First-principles data

With r2SCAN meta-GGA, we obtain for a Zn atom (bonded to 4 O; 3.09 Å from the defect) at interstitial H (charge +1; as a hydroxyl; nearest metals Ga at 2.4 Å, Zn at 2.4 Å, Zn at 2.5 Å, Ga at 2.6 Å and Zn at 2.7 Å) in amorphous Ga-Zn oxide (Ga:Zn = 1:5) (remark: not checked against measurements; a learned potential made the glass; without the cell's charged background, about 0.2 eV higher per unit of positive charge; with the core hole its sign may differ) an initial-state Zn 1s core-level binding energy shift relative to the Zn average in the defect-free film of -0.08 eV and a change in the atom's initial-state Zn 1s binding energy on introducing the defect of 0.04 eV.
Calculations on the Br interstitial (Br_i) in RuSi in Pm-3m (most favorable site, Br coordination: 2 Si + 4 Ru, host Si off-lattice) with r2SCAN meta-GGA (remark: rough, from a coarse k-mesh) yield an Ω_rel of 34.4 Å3.
Calculations on gaseous Ru(O)H (name: hydridooxoruthenium) with G0W0@ωB97X-D3(BJ)//ωB97X-D3(BJ) (remark: not checked against measurements) yield an electron binding energy of occupied level 1, numbered downward from the highest with degenerate levels taken together of 8.8 eV, an electron binding energy of occupied level 2, numbered downward from the highest with degenerate levels taken together of 9.2 eV, an electron binding energy of occupied level 3, numbered downward from the highest with degenerate levels taken together of 9.2 eV, an electron binding energy of occupied level 4, numbered downward from the highest with degenerate levels taken together of 9.9 eV, an electron binding energy of occupied level 5, numbered downward from the highest with degenerate levels taken together of 10.4 eV and an electron binding energy of occupied level 6, numbered downward from the highest with degenerate levels taken together of 11.3 eV.
With HSE06 hybrid DFT, we obtain for the Mg-vacancy pair (Mg_Al–V_Al) in wurtzite AlN in P63mc (M_tot = 3 μ_B at q = -1, M_tot = 2 μ_B at q = -2) (remark: the spin is unsure; the pair isn't bound at some charges; such energies were too low in their lab check) an E_em for electron capture at q = -1 (vertical, if radiative) of 2.70 eV, a vertical excitation energy from the defect level to the CBM, initial charge state -2 of 3.92 eV, a vertical photoluminescence energy for hole capture at charge -2 of 1.68 eV and a vertical photoionization energy for hole emission from charge state -1 of 2.90 eV.
With CCSD(T)//ωB97X-D3(BJ), we obtain for the gas-phase dissociative ionization e⁻ + MoMe6 → MoMe5⁺ (rearranged) + CH3 + 2 e⁻ (remark: not checked against measurements; a large triples correction) a thermochemical reaction threshold ΔE(0 K) of 7.79 eV.
With PBEsol ΔSCF on r2SCAN+rVV10 geometries, we obtain for an N atom (in C8H25N4Sn; bonded to 2 C and Sn) of reacted Sn(NMe2)4 (turned into C8H25N4Sn (with H from the slab, on Hf and O)) on hydroxylated monoclinic HfO2(001), with 7.6 bridging OH per nm² (coverage 0.95 per nm²) (remark: its lab check passed, but had no case like this; other products may be lower) a binding energy E_b of the nitrogen 1s level with respect to the vacuum level of the surface without adsorbates (calibrated to one measured line) of 403.13 eV.
With DD-PBE0 on HSE06 geometries, we obtain for Ga on Al's site next to Ga on Al's site in alpha-Al2O3 in R-3c (charge +1, spin 1/2, about C1 symmetry, nucleus: Al with 6 O at 1.85 to 1.97 Å, 3.31 Å from the atom with the most spin) (remark: the isotropic part lacks core polarization) an isotropic hyperfine parameter a for ²⁷Al of -7.21 MHz and a b(²⁷Al) = (A_∥ − A_iso)/2 of 0.52 MHz.
With transition-state theory on r2SCAN+rVV10, we obtain for the reaction Si-O + NH3 → Si-NH2 + H-O of one molecule with one Si-O bond in glassy Zn2SiO4 (single site picked for low TS energy, d(Si–O) = 1.6 Å, attacked Si coordination 4 O, leaving O coordination 1 Si + 1 Zn, ∠Si–O–Zn = 109°) (remark: not checked against measurements; a learned potential made the glass; other bonds change too; may be several orders of magnitude too high; the search is unsure in glasses with a metal; includes the molecule's move from another atom, where it may react more easily; leaves out any barrier to the bond's final parting; no tunnelling or back reaction) a log10 of the rate constant in s⁻¹ from the pre-reaction complex at 25 °C of -4.7.
Calculations on an O atom (bonded to 1 In and 2 Ga; 2.80 Å from the defect) at an O vacancy with one H 3.4 Å away (charge -1; as H on metal; the missing O was bonded to 2 In, 1 Ga and 1 Zn; the metals nearest to the vacant site are In at 1.9 Å, In at 1.9 Å, In at 2.5 Å, Zn at 2.5 Å and Ga at 3.3 Å) in amorphous In-Ga-Zn-O (In:Ga:Zn = 3:1:1) with HSE06 on r2SCAN geometries (remark: such values missed their lab check; a learned potential made the glass; metals trap two of the electrons, and in HSE06 such forms are almost never as stable as charge +1) yield a ¹⁷O NMR quadrupolar coupling parameter C_Q of 4.81 MHz.
Calculations on Zr on La's site next to interstitial H in hexagonal La2O3 in P-3m1 (charge +2, on the O site with 4 La at 2.37 to 2.45 Å) with r2SCAN meta-GGA yield a Bader partial charge q on one oxygen atom lying 0.5 Å from the defect center of -1.37 e, a Bader partial charge q on one oxygen atom lying 2.4 Å from the defect center of -1.43 e, a Bader partial charge q on one oxygen atom lying 2.7 Å from the defect center of -1.36 e, a Bader partial charge q on one oxygen atom lying 2.8 Å from the defect center of -1.35 e, a Bader partial charge q on one lanthanum atom lying 2.8 Å from the defect center of 2.09 e and a Bader partial charge q on one oxygen atom lying 3.1 Å from the defect center of -1.41 e.
With DD-PBE0 on HSE06 geometries, we obtain for a Co atom occupying a Ga lattice site (Co_Ga) in InGaZnO4 in P2/m (Ga and Zn ordered in rows, charge -1, spin 3/2, about Cs symmetry, nucleus: Co with 5 O at 2.00 to 2.26 Å, part of the defect and with the most spin) (remark: not checked against measurements) a cobalt-59 electric quadrupole coupling constant eQV_zz/h of -58.9 MHz.
Calculations on the F-Ta pair (F_O–Ta_Hf) in HfZrO4 in Pc (ferroelectric orthorhombic phase with alternating (001) planes of Hf and Zr, q = -2, at the O site neighboring 2 Hf at 2.13–2.25 Å and 2 Zr at 2.13–2.26 Å) with r2SCAN meta-GGA yield an O Bader charge (mean of 2 atoms, 1.8 Å from defect centre) of -1.32 e, a Bader partial charge q on one oxygen atom lying 2.5 Å from the defect center of -1.30 e, a Bader partial charge q on one oxygen atom lying 2.6 Å from the defect center of -1.33 e, a Bader partial charge q on one oxygen atom lying 2.7 Å from the defect center of -1.30 e, a Bader partial charge q on one hafnium atom lying 2.8 Å from the defect center of 2.66 e and a Bader partial charge q on one zirconium atom lying 2.8 Å from the defect center of 2.66 e.